Simulation summary

uncovered monoclinic HfO2 (-111), etch step *HfCl + HCl(g) → *HfCl-Cl + H (on 1 O) (HCl splitting its H-Cl bond; once the site has reacted with 1 HCl), 1.31 nm² surface cell by HSE06-D3(BJ)//r2SCAN+rVV10 (remark: not checked against measurements) => reactant adsorption energy before reaction (negative means binding) -0.77 eV